DFT results

* Br4CdNb (C2/m): HSE06+D3(BJ) (remark: without LO-TO splitting) highest zone-center phonon 264 cm-1